Formula & Symmetry & Case & Functional & Remark & Result \\
\hline
α-Al2O3 & R-3c & F on O's site next to a vacancy of O, charge +1 & DFT (r2SCAN) & - & q$_{Bader}$(Al) for one atom 1.2 Å from the defect center 1.63 e; q$_{Bader}$(Al) for one atom 2.2 Å from the defect center 2.02 e; mean Bader charge on 2 O atoms at 2.3 Å from the defect centre -1.68 e; mean Bader charge on 2 Al atoms at 2.6 Å from the defect centre 2.51 e; q$_{Bader}$(O) for one atom 2.9 Å from the defect center -1.70 e; mean Bader charge on 2 Al atoms at 3.1 Å from the defect centre 2.48 e \\
clean (110)-oriented RuAl surface & - & Al atom (in CH3AlCl; bonded to C and Cl, and to 2 Ru of the surface) of reacted AlMeCl2 (split into CH3AlCl (on Ru) and Cl (on Al and Ru)), adsorbed at a surface density of 1.00 × 10¹⁴ per cm² & r2SCAN on r2SCAN+rVV10 geometries & other products may be lower & ground-state Bader charge of Al 1.99 e; Bader charge on Al in the core-hole state, including the charge of the hole 1.18 e; gain in QTAIM electron population of the adsorbate due to the core hole (exaggerates the charge transfer) 1.58 \\
interstitial Al in p-OSG (SiCOH), CH3/Si = 2/3 & - & charge q = +1, average of all cells & DFT (r2SCAN) & the glass is a bond-switching model & Bader charge of Al at the transition state of migration 1.78 e; net spin moment at the migration saddle point 0 μ_B; distance between Al and the closest neighboring atom in the activated state of migration 1.57 Å; strain energy of the amorphous host at the migration saddle point 4.34 eV \\
amorphous Al$_2$O$_3$ sandwiched between two Ru(0001) electrodes & - & Al atom (bonded to 4 O at 1.74 to 1.90 Å and 1 Ru at 3.08 Å; 2.4 Å into the amorphous Al2O3 from the electrode's outer plane) in a stack & DFT (r2SCAN) & one small model of the interface; the stack has a lower, rebuilt form & ground-state Bader charge of Al 2.54 e; occupancy gain of the atom carrying the core hole (states within about ±1 eV of E$_F$) 0.04 \\